First-principles data

r2SCAN+D3(BJ) predicts that the (110) surface of VPd2Zn (P4/mmm) (5.8 Å film) has a work function of 4.57 eV. r²SCAN predicts that the (0001) surface of Ca2Ag6Zn (P-3m1) (12.1 Å film) has a work function of 4.03 eV. PBEsol predicts that rhombohedral Ta3Nb3Pt2 (10-10) (R32, rhombohedral) (8.4 Å thin film) has a work function of 4.15 eV. r²SCAN gives tetragonal RhGa3 (100) (P4_2/mnm, tetragonal) (12.9 Å thin film) a work function of 4.63 eV.